{"formula": "Si5C3Ge2", "sg": "I-4m2, no. 119", "xc": "PET-MAD-S 1.6 (machine-learned potential)", "bulk modulus [GPa]": 143}
{"formula": "MoSSe", "case": "2D form", "xc": "HSE03", "theoretical direct band gap [eV]": 1.952}